| formula | theory | Ru-F distance (reacting bond in the first reactant) [Å] | Ru-F Mayer bond order (reacting bond in the first reactant) | Hirshfeld charge on the Ru in the first reactant [e] | H-Cl distance (reacting bond in the second reactant) [Å] | H-Cl Mayer bond order (reacting bond in the second reactant) |
|---|---|---|---|---|---|---|
| gas-phase reaction RuClF4 + HCl → RuCl2F3 + HF | ωB97X-D3(BJ) | 1.83 | 0.88 | 0.91 | 1.28 | 0.99 |